HSEsol gives an atomically thin sheet of boron nitride (uniaxial ε = +2.4% along the shortest lattice translation) (remark: doubtful: it includes the strain energy of another functional's geometry) an E_strain of 23.56 meV atom⁻¹.

PBEsol predicts that GeSi4C4Sn [Imm2] (+1.5% (001) biaxial strain) (remark: doubtful) has an E_strain of 4.398 meV atom⁻¹.

PBE predicts that SnNaP [P63mc] (+3% biaxial strain in (10-10), no Poisson relaxation) has an E_strain of 9.552 meV atom⁻¹ and an average in-plane normal stress (+ tensile, − compressive) of 1.796 GPa.

PBE+D3(BJ) gives Al2Se2ClBr [Pmm2] (-1.2% (001) biaxial strain) an E_strain of 2.772 meV atom⁻¹ and an average in-plane normal stress (+ tensile, − compressive) of -1.597 GPa.

LDA gives Al2GaInP4 [Pm] (+6.75% shear, axes [001] and [100]) an E_strain of 10.60 meV atom⁻¹ and a shear component of the stress tensor of 2.374 GPa.

PBE+D3 gives Ca3PCl3 [Pm-3m] (+3.6% shear strain between [110] and [001]) an E_strain of 2.162 meV atom⁻¹ and a shear component of the stress tensor of 0.744 GPa.

SevenNet-l3i5+D3(BJ) (machine-learned potential) gives an atomically thin sheet of vanadium disulfide (+2% equibiaxial in-plane strain) an E_strain of 9.201 meV atom⁻¹ and a mean normal membrane stress (tension positive) of 2.511 N/m.

rVV10 predicts that 2H-tungsten diselenide [P63/mmc] (-2% (0001) biaxial strain) has an E_strain of 11.70 meV atom⁻¹ and an average in-plane normal stress (+ tensile, − compressive) of -4.474 GPa.

PBE+D3 gives cesium hexaiodostannate double perovskite (-1% (110) biaxial strain) an E_strain of 0.688 meV atom⁻¹ and an average in-plane normal stress (+ tensile, − compressive) of -0.240 GPa.

MACE-MPA-0+D3(BJ) (machine-learned potential) gives In4Ba5S7Te4 [Imm2] (+2% biaxial strain in (001), no Poisson relaxation) an E_strain of 6.639 meV atom⁻¹ and an average in-plane normal stress (+ tensile, − compressive) of 1.589 GPa.

MACE-MPA-0 (machine-learned potential) gives Cr3VB3C [Amm2] (+0.8% (001) biaxial strain) an E_strain of 2.186 meV atom⁻¹ and an average in-plane normal stress (+ tensile, − compressive) of 5.287 GPa.

PBE+D2 predicts that a sheet of Sb2STe2 (+2.25% biaxial strain in its plane) has an E_strain of 8.245 meV atom⁻¹ and a mean normal membrane stress (tension positive) of 1.904 N/m.

PET-MAD-S 1.6 (machine-learned potential) predicts that CsAuCuCl3 [Ama2] (-0.8% uniaxial strain along [100]) has an E_strain of 0.163 meV atom⁻¹ and a uniaxial stress σ (positive in tension) of -0.230 GPa.

PBE gives Hg2CdTe3 [C2] (+1.5% uniaxial strain parallel to [100]) an E_strain of 0.537 meV atom⁻¹ and a uniaxial stress σ (positive in tension) of 0.342 GPa.

GFN1-xTB (tight binding) predicts that Pb8Se7Te [C2/m] (+2% biaxial strain in (100), no Poisson relaxation) has an E_strain of 12.96 meV atom⁻¹ and an average in-plane normal stress (+ tensile, − compressive) of 3.802 GPa.

PET-MAD-S 1.6 (machine-learned potential) predicts that GeSiN2O [Cm] (+1.5% uniaxial strain parallel to [100]) has an E_strain of 1.590 meV atom⁻¹ and a uniaxial stress σ (positive in tension) of 2.692 GPa.